First-principles data

Ti10AlSb5 (space group I422) by r2SCAN meta-GGA -> theoretical band gap with spin-orbit coupling 0.00 eV
Nb2Co3Pt2 (space group C2/m) by r2SCAN meta-GGA -> theoretical band gap with spin-orbit coupling 0.00 eV
ThReBr (space group P$\bar{3}$m1, trigonal) by r²SCAN+rVV10 -> theoretical band gap with spin-orbit coupling 0.00 eV
Ag2SbTeSe4 (space group C2/c) by HSE06 hybrid DFT -> theoretical band gap with spin-orbit coupling 0.00 eV
ordered Y$_{2}$Ge$_{0.25}$Si$_{0.75}$Te (space group R$\bar{3}$m, rhombohedral) by HSE06 hybrid DFT -> theoretical band gap with spin-orbit coupling 0.00 eV
Ca$_{3}$Ni$_{2}$Pt$_{7}$ (space group R$\bar{3}$m, rhombohedral) by r2SCAN meta-GGA -> theoretical band gap with spin-orbit coupling 0.00 eV
U3Cu3Sn4 (space group I-43d) by r2SCAN meta-GGA -> theoretical band gap with spin-orbit coupling 0.00 eV; vs observed: band gap 0 eV (Y3Au3Sb4 type, a metal, no gap)
Hf$_{6}$VIr$_{5}$ (space group Cmmm, orthorhombic) by r2SCAN meta-GGA -> theoretical band gap with spin-orbit coupling 0.00 eV
La$_{2}$CuIrO$_{6}$ (space group P2$_{1}$/m, monoclinic) by r²SCAN+U -> theoretical band gap with spin-orbit coupling 0.00 eV
Sc5Ga2Bi2 (space group Cmce) by r2SCAN meta-GGA -> theoretical band gap with spin-orbit coupling 0.00 eV
Mg$_{5}$Al$_{2}$Sn (space group I4/mcm, tetragonal) by r2SCAN meta-GGA -> theoretical band gap with spin-orbit coupling 0.00 eV
Sr$_{2}$CaAu$_{2}$ (space group P4/mbm, tetragonal) by r2SCAN meta-GGA -> theoretical band gap with spin-orbit coupling 0.00 eV
InZr$_{4}$N$_{3}$ (space group P6$_{3}$/mmc, hexagonal) by HSE06 hybrid DFT -> theoretical band gap with spin-orbit coupling 0.00 eV
TlAgSbTe$_{3}$ (space group P2$_{1}$/m, monoclinic) by r²SCAN+rVV10 -> theoretical band gap with spin-orbit coupling 0.00 eV
CaPt$_{2}$SnSb (space group P2$_{1}$/m, monoclinic) by r2SCAN meta-GGA -> theoretical band gap with spin-orbit coupling 0.00 eV
La$_{4}$Rh$_{3}$Bi$_{8}$ (space group P$\bar{4}$m2, tetragonal) by r²SCAN+rVV10 -> theoretical band gap with spin-orbit coupling 0.00 eV
Zr2Ta4Al3C3 (space group C2/c) by r2SCAN meta-GGA -> theoretical band gap with spin-orbit coupling 0.00 eV
SrPt$_{4}$Tl (space group F$\bar{4}$3m, cubic) by r2SCAN meta-GGA -> theoretical band gap with spin-orbit coupling 0.00 eV
Ba$_{2}$AgSn (space group P2$_{1}$/m, monoclinic) by r2SCAN meta-GGA -> theoretical band gap with spin-orbit coupling 0.00 eV
Fr4MnSb2Cl12 (space group R-3m) by r²SCAN+U+rVV10 -> theoretical band gap with spin-orbit coupling 2.73 eV
Ta7Co6 (space group R-3m) by r2SCAN meta-GGA -> theoretical band gap with spin-orbit coupling 0.00 eV
CoUS3 (space group Pnma) by r2SCAN meta-GGA -> theoretical band gap with spin-orbit coupling 0.00 eV
Ag$_{3}$I$_{2}$Br$_{2}$ (space group P$\bar{1}$, triclinic) by r²SCAN+rVV10 -> theoretical band gap with spin-orbit coupling 0.00 eV
ordered ZrSn$_{0.5}$Ge$_{0.5}$Te (space group P$\bar{4}$m2, tetragonal) by HSE06 hybrid DFT -> theoretical band gap with spin-orbit coupling 0.00 eV